Task: estimate the HISS result for Zn₂Sn₃O₈ (C2/m).
Answer: V/N 12.2 Å³/atom